DFT results

We ran HSEsol+SOC on cubic HfTaNbCu [F-43m] and found that its average volume per atom is 16.9 Å³ per atom.
We ran PBEsol on tetragonal FePb$_2$ [I4/mcm] and found that its lowest optical-branch frequency at the BZ center (negative for an imaginary mode) is 59.34 cm^-1.
We ran SevenNet-l3i5 (machine-learned potential) on BaEu4Y [P4/mmm] and found that its formation enthalpy is 0.04 eV per atom.
We ran PBEsol on rhombohedral Rb$_2$K$_2$CdP$_2$ [R-3m] (remark: without LO-TO splitting) and found that its top zone-centre optical mode is 341 cm^-1.
When orthorhombic TiSi$_3$C$_4$ [Amm2] (-2% biaxial strain in the (001) plane) is calculated with M08-SO, the calculated band gap is 4.92 eV.
We ran SevenNet-0 (machine-learned potential) on rhombohedral RbZn$_2$BO$_3$Cl$_2$ [R32] and found that its formation enthalpy is -1.90 eV per atom.
We ran rVV10 on orthorhombic PNO$_2$F$_6$ [Cmmm] (at 2 GPa) and found that its lowest optical-branch frequency at the BZ center (negative for an imaginary mode) is 10.82 cm^-1.
We ran PBEsol on cubic NaCdCl$_3$ [Pm-3m] (remark: without LO-TO splitting) and found that its top zone-centre optical mode is 266 cm^-1.